Calculated properties

* single Cu adatom on Mo(110) with Ti in a quarter of its top layer: r2SCAN+rVV10 (remark: the added element's arrangement is assumed) d$_{min}$(adatom–Mo) at the lowest-energy adsorption site 2.54 Å, adsorption height at the most stable site, measured from the clean surface's topmost atom 1.84 Å, net atomic charge from Bader analysis at the most stable site -0.34 e, abs(μ$_{spin}$) on the adatom (Hirshfeld, lowest site) 0.00 Bohr magnetons
* Ta(NMe2)5 adsorbed on Si(100)-(2×1), with one F on each dimer atom, intact molecule, surface coverage 0.85 nm^-2: RPBE-D3//r2SCAN+rVV10 (remark: not checked against measurements; at best metastable, as a reacted form is lower in r2SCAN+rVV10) adsorption energy, defined as E(adsorbate/surface) − E(surface) − E(free adsorbate) -0.50 eV
* single silicon atom on the (0001) face of ruthenium: RPBE (remark: not checked against measurements) adatom adsorption energy E$_{ads}$ (gas-phase atom as zero, negative if bound) -5.157 eV
* OH-terminated α-cristobalite SiO$_{2}$(101) with 4.9 single Si-OH groups per nm², band of the Mo-O stretch of O bonded to Mo and Si (mixed with the Si-O stretch of O bonded to Mo and Si; one mode per cell) at the reacting site before the step O-MoCl4* + H2O → O-MoCl3(OH)* + HCl (earlier: MoCl5 binds at O-H and loses Cl as HCl), 1.6 nm² per periodic cell: r2SCAN+rVV10 (remark: such values missed their lab check in r2SCAN+rVV10) ω$_{harm}$ 958 1/cm
* Re$_{2}$C (space group P6$_{3}$/mmc): r2SCAN+SOC + Boltzmann transport (remark: the same calculation in r2SCAN missed its lab check) λ$_{a}$ at 295 K, electron mean free path from (ρλ)_a/ρ$_{ph}$,a 14.3 nm, c-axis electron mean free path at 295 K, ρλ/ρ$_{ph}$ 15.1 nm, current-weighted average electronic mean free path in the a direction at 295 K 14.6 nm, current-weighted electron mean free path along the c axis at 295 K 15.9 nm
* β-Si$_{3}$N$_{4}$(0001) surface with 6.0 NH$_{2}$ and 6.0 NH groups per nm², etch step (*N)SiF3 + PF5(g) → *N(PF4) + SiF4(g) (PF5 breaking the last Si-N back bond; once the site has reacted with 2 HF; the site also has a dative bond), 1.50 nm² slab cell: RPBE//r2SCAN+rVV10 (remark: r2SCAN+rVV10 missed its lab check on barriers; a higher saddle may lie on the way; other bonds change too; the by-product is still bonded; the reference surface relaxed to a lower form) reverse activation energy from the adsorbed products 1.38 eV
* 2D heterojunction of monolayer BN and polar α-In$_{2}$Se$_{3}$-structured monolayer Ga$_{2}$Se$_{3}$, √7×√7 on √3×√3 cells, rotated by 11°, the polar layer strained to fit, the polar layer's dipole away from BN, which lies on its sixfold side: rev-vdW-DF2 with spin-orbit coupling (remark: not checked against measurements) valence band maximum of BN relative to that of the polar layer 0.010 eV, valence band maximum of BN relative to the vacuum level below the polar layer -5.124 eV
* Pd$_{5}$Pb$_{3}$ (space group C2/c), structure relaxed with r2SCAN, axes chosen so that a > b > c: LAK average Fermi velocity 4.47 ×10⁵ m/s
* Pd5SnP (space group P4/mmm), r2SCAN structure: r2SCAN+SOC ρλ along the a axis at constant λ 14.4 ×10⁻¹⁶ Ω m², product of bulk resistivity and electron mean free path for current along c, with constant mean free path 14.5 ×10⁻¹⁶ Ω m², resistivity scaling figure of merit ρλ (constant-λ approximation, from orientation-averaged σ) 14.4 ×10⁻¹⁶ Ω m²
* gaseous Si(NMe2)2(OH), name: bis(dimethylamido)(hydroxo)silicon: binary-encounter-Bethe (BEB) theory on Hartree-Fock orbitals with an ωB97M-V threshold (remark: not checked against measurements) Maxwellian-averaged ionization rate coefficient at an electron temperature of 2 eV 8.3e-16 m³/s, Maxwellian-averaged ionization rate coefficient at an electron temperature of 3 eV 4.8e-15 m³/s, Maxwellian-averaged ionization rate coefficient at an electron temperature of 5 eV 2.7e-14 m³/s, Maxwellian-averaged ionization rate coefficient at an electron temperature of 10 eV 1.3e-13 m³/s
* the reaction Si3H8* → SiH3SiHSiH3* + H* on Ru/Si-terminated CsCl-type RuSi(110) precovered with 1.2 dmbd per nm², 1.7 nm² cell, dmbd: 2,3-dimethylbutadiene: harmonic transition-state theory on RPBE//rev-vdW-DF2 (remark: an adsorbate has partly split; it may split as it lands; the surface itself rearranges) lg(k$_{fwd}$/s⁻¹) at 200 °C 4.0, lg(k$_{fwd}$/s⁻¹) at 300 °C 5.5, lg(k$_{fwd}$/s⁻¹) at 400 °C 6.5
* 4H-SiC, interstitial Ti atom, 4H polytype, charge 0, spin 1, about Cs symmetry, nucleus: Si with 4 C at 1.80 to 1.98 Å and 1 Ti at 2.20 Å, 2.2 Å from the atom with the most spin: DD-PBE0 on HSE06 geometries (remark: the ground state is unsure) Voronoi spin population of the atom 0.031 electrons
* hexagonal La2O3 (space group P-3m1), Zn on La's site, net spin 0 μB at charge -1 and 1 μB at charge -2: r²SCAN (remark: one charge is never the lowest (negative U); the host also self-traps holes; such energies were too low in their lab check) vertical transition energy for radiative hole capture, initial charge state -2 2.67 eV
* acid hydrolysis of the In–N bond in the InN cluster model In(OH)F(H$_{2}$O)-NHIn(OH)$_{2}$(H$_{2}$O) by aqueous H$_{3}$O⁺, hydrolytic pathway, 1 M etchant, 3 added explicit waters: LC-ωPBE-D3(BJ)/SMD//B3LYP-D4 (remark: this method missed its lab check; the change with temperature is unreliable; the metal has fewer neighbors than in many solids, so may react far more easily than its film; the metal may hold too few waters; ωB97M-V's barriers on metals are below measured ones; forms with a further bridge, which can be much lower, were left out) decadic logarithm of the Eyring–Polanyi rate per bond in s⁻¹ at 80 °C with etchant at 1 mol dm⁻³ 1.6, decadic logarithm of the Eyring–Polanyi rate per bond in s⁻¹ at 160 °C with etchant at 1 mol dm⁻³ 3.6
* gas-phase reaction Ru(EtCp)2 → Ru(cyclo[C(CH2)CHCHCHCH])(EtCp) + CH3: a collision-limit estimate on r2SCAN-D4//PBE0-D3(BJ) with Lindemann falloff (remark: not checked against measurements) log k upper limit (base 10, k in s⁻¹) at 300 °C and 100 Pa N$_{2}$ -7.5
* substitutional nitrogen impurity (N_O) in amorphous In-Ga-Zn-O of composition In:Ga:Zn = 5:1:6, O site originally coordinated by Ga (1.82 Å), Zn (1.85 Å) and In (2.06 Å): r²SCAN (remark: a learned potential made the glass; not checked against measurements, and a related check on crystals missed; a single hole may be bound too weakly; one site in one model) charge-state transition level (+/0) under the CBM 0.35 eV, charge-state transition level (0/−) under the CBM 0.20 eV, charge-state transition level (+/0) referenced to the VBM 0.54 eV, charge-state transition level (0/−) referenced to the VBM 0.69 eV
* loss of H⁺ and H$_{2}$O from [Ge(OH)(H$_{2}$O)$_{3}$]⁺ to give [Ge(OH)$_{2}$(H$_{2}$O)] in water: LC-ωPBE-D3(BJ)/SMD//B3LYP-D4 with no outer waters and a literature proton hydration energy (remark: the same calculation in ωB97M-V/SMD missed its lab check; the method's mean absolute error on like measurements is 4.1 log units) acid ionization constant (pK_a) at 25 °C -3.5
* AuCu3-type LuPt$_{3}$, geometry optimized at the r²SCAN level: r2SCAN+SOC + Boltzmann transport with a constant mean free path (remark: the same calculation in r2SCAN missed its lab check) ordinary low-field Hall coefficient R$_{H}$ at 295 K (negative for electrons) 2.74 ×10⁻¹⁰ m³/C
* the reaction Al(CH3)2ClI* + TiI3* → Ti(CH3)I3* + Al(CH3)ClI* on Al-terminated γ-TiAl(110): harmonic transition-state theory on RPBE//rev-vdW-DF2 (remark: the saddle is only one stage's, and another may be higher; the barrier may be too low, as DFT didn't follow the whole path; DFT didn't follow the whole path) log₁₀(k$_{1}$/s⁻¹), forward step, per site with θ = 1 for each adsorbed reactant, T = 200 °C -1.0, log₁₀(k$_{1}$/s⁻¹), forward step, per site with θ = 1 for each adsorbed reactant, T = 300 °C 1.2, log₁₀(k$_{1}$/s⁻¹), forward step, per site with θ = 1 for each adsorbed reactant, T = 400 °C 2.8, log10 of the reverse rate coefficient in s⁻¹ per surface site at 300 °C, for unit coverages of the reacting species 2.1
* ZrO$_{2}$ on Al$_{2}$O$_{3}$ (both amorphous), model's 51 O atoms bonded to three Al in the amorphous Al2O3 in a stack: PBEsol on HSE06 geometries (remark: atoms' shifts narrowly missed their lab check; one small model of the interface; includes this model's interface dipole) mean initial-state O 1s BE shift vs. the mean line inside the a-ZrO$_{2}$ -0.21 eV, lowest initial-state contribution to the oxygen 1s chemical shift from the mean peak position inside the amorphous ZrO$_{2}$ -1.04 eV, highest O 1s core-level BE shift excluding final-state effects, referenced to the mean line inside the amorphous ZrO$_{2}$ 0.52 eV
* w-GaN:Y with Y at 4.17% of cation sites, zero stress, one Ga$_{46}$Y$_{2}$N$_{48}$ special quasirandom structure (SQS): r²SCAN (remark: not checked against measurements) static dielectric constant perpendicular to c at fixed strain 9.91, static dielectric constant parallel to c at constant strain, ε$_{∥}$^S 11.05
* the reaction CH3C(C)CH* → CH3CC* + CH* on Al-terminated RuAl(100): harmonic transition-state theory on rev-vdW-DF2 (remark: this method missed its lab check on barriers) lg(k$_{fwd}$/s⁻¹) at 200 °C -3.4, lg(k$_{fwd}$/s⁻¹) at 300 °C -0.4, lg(k$_{fwd}$/s⁻¹) at 400 °C 1.7, log10 of the reverse rate coefficient in s⁻¹ per surface site at 300 °C, for unit coverages of the reacting species 6.4
* amorphous multicomponent oxide with In, Ga and Zn cations in a mole ratio of 2:2:1, 28 In atoms, quenched sample no. 1, free of defects: r²SCAN (remark: such values missed their lab check, which had only other elements; a learned potential made the glass) mean absolute ¹¹⁵In NQCC (C_Q) over all In nuclei 197 MHz, mean absolute ¹¹⁵In quadrupolar coupling constant C_Q over the 12 sites coordinated by 5 O atoms 209 MHz, mean absolute ¹¹⁵In quadrupolar coupling constant C_Q over the 15 sites coordinated by 6 O atoms 181 MHz
* O vacancy in the vicinity of the a-InGaZnO$_{4}$/a-Al$_{2}$O$_{3}$ interface, 2.0 Å into the amorphous Al2O3 from interface 1, total charge +1, reaction: H in the O vacancy → the vacancy + H on a nearby anion: r2SCAN + harmonic transition-state theory (remark: one path at one site in one model; the products have a lower arrangement; only H's modes are counted; no tunnelling; not checked against measurements) reverse H/D kinetic isotope effect at 125 °C 4.5, reverse H/D kinetic isotope effect at 400 °C 2.4